Calculated properties

Formula  System  Functional  Mean Z* of N normal to the c axis [e]  Mean c-axis Born effective charge of N [e]
w-AlN with 25% of the cation sites occupied by Mg and 25% by Hf (dopants filling adjacent c-planes in sequence)  stress-free, Al24Mg12Hf12N48 cell  r2SCAN+rVV10  -2.67  -2.77
wurtzite GaN with Li on 4.17% of the cation sites and Ta on 4.17% of the cation sites  stress-free, one quasi-random Ga44Li2Ta2N48 cell  r2SCAN+rVV10  -2.63  -2.79
Ca and Nb co-doped wurtzite GaN (25% and 12.5% of cation sites, respectively)  stress-free, one quasi-random Ga30Ca12Nb6N48 cell  r2SCAN+rVV10  -2.80  -2.80